DFT results

Mg₇Y₃Ru (P6₃/mmc, hexagonal), substitutional tantalum impurity at the yttrium site, on 1 of 12 sublattice sites by DFT (PBEsol) -> density of states N(E) averaged over approximately E_F ± 0.4 eV 0.658 states/eV per atom